DFT results

Mo2Cr3Fe [R-3m], at 4 GPa by MS-B86bl => volume 12.3 Å³ per atom
Ge2Sn4SiC [Amm2], -1.6% uniaxial strain along [100] by r2SCAN+D3(BJ)-ATM => volume 24.6 Å³ per atom
Cs2GeCl5I [I4mm] by r2SCAN+D3(BJ) => formation energy -1.62 eV per atom
BeHgSn2As4 [I-42m] by HSEsol => volume 24.3 Å³ per atom
Ag2In [Pmmn] by GGA-PBEsol => volume 18.5 Å³ per atom
PtTiNb2S8 [P3m1], +2.4% biaxial strain in the (0001) plane, other dimensions held by rVV10 => lowest optical phonon at the zone centre (negative if imaginary) 19.07 cm⁻¹
Mg2Zn2STe3 [Pmm2], +1% uniaxial strain along [100] by r²SCAN => longest distance from S to its first shell of neighbours 2.485 Å, mean transverse strain -0.286 %
SrSnS2 [Cm] by TASK => theoretical smallest direct gap 1.258 eV